First-principles data

With PBEsol, we obtain for InAlSe3 (space group P63/mmc) (remark: doubtful) a DOS near E_F (about ±0.2 eV) of 0.013 states/eV per atom.
Calculations on KNaSbNbO6 (space group F-43m) (biaxially strained by +3% in the (110) plane, cell otherwise fixed) with PBE (remark: without LO-TO splitting) yield a highest phonon wavenumber at q = 0 (without LO–TO splitting) of 762 cm-1.
Calculations on InBP2 (space group P-4m2) with LDA yield a Hill-averaged shear modulus G_H of 58.54 GPa, an E_VRH of 148.2 GPa, an elastic tensor component C11 of 184.7 GPa, an elastic tensor component C12 of 41.55 GPa, an elastic tensor component C13 of 74.46 GPa and an elastic tensor component C33 of 208.2 GPa.
With revPBE, we obtain for TiSiO4 (titanium orthosilicate) (space group C2) (ε = +4.5% along [001], all other strain components zero) a strain-induced change in total energy of 8.040 meV atom⁻¹ and a uniaxial stress (+ tensile, − compressive) of 3.343 GPa.